First-principles data

| Crystal | Space group | Method | Result |
|---|---|---|---|
| ScTi2Co3 | P4/mmm | r²SCAN | DOS near E_F (about ±0.4 eV) 0.441 states/eV per atom; spin polarisation near the Fermi level 65.22 %; largest local spin magnetic moment μ_spin 1.311 μB |
| Y4SiSbTe2 | P2/m, monoclinic | r2SCAN+D3(BJ) | E_form -1.47 eV/atom |